Calculated properties

Compound & Symmetry & Theory & Remark & Highest zone-center phonon frequency [cm⁻¹] \\
\hline
Be2CdZn2Se5 & R3m & SevenNet-l3i5 (machine-learned potential) & without LO-TO splitting & 525 \\
HgCd2S2Se & Imm2, No. 44 & PET-OMAD-S (machine-learned potential) & without LO-TO splitting & 269 \\